Calculated properties

crystal & case & theory & restoring force on the Ge(SH) group at t = 16.19 fs [eV/Å] & restoring force on the Ge(SH) group at t = 31.59 fs [eV/Å] & restoring force on the Ge(SH) group at t = 51.39 fs [eV/Å] & restoring force on the Ge(SH) group at t = 73.39 fs [eV/Å] & restoring force on the Ge(SH) group at t = 101.99 fs [eV/Å] & restoring force on the Ge(SH) group at t = 134.12 fs [eV/Å] \\
\hline
Ge(100)-(2×1), with one SH and one H on each dimer, and every SH on the same side of the row & recoil ejection of Ge(SH) from the surface, kick along the outward normal to the group Ge(SH) as a whole, which has 3 Ge-Ge bonds to the surface and whose Ge lies 2.38 Å below the highest atom, 1.28 nm² cell at 0 K, one trajectory after a recoil of 6.926 eV & r2SCAN molecular dynamics & 2.88 & 3.49 & 2.17 & 1.44 & 0.91 & 0.87 \\